crystal & system & theory & remark & ZPE correction to the barrier [eV] & zero-point energy correction to the reaction energy [eV] \\
\hline
otherwise clean Si(001)-2×1 & reaction SiH2CH3* → SiH(CH3)* + H* (decomposition of an adsorbed fragment; the group's H moves to a surface Si atom that is bonded to its site, and its Si atom bonds to a surface Si atom that is bonded to its site) at neighbouring atoms of two dimers in one row (Si-SiH2CH3 and Si-H), 2.36 nm² cell & r²SCAN+rVV10 & a bare dimer is flat rather than buckled in some state & -0.03 & 0.00 \\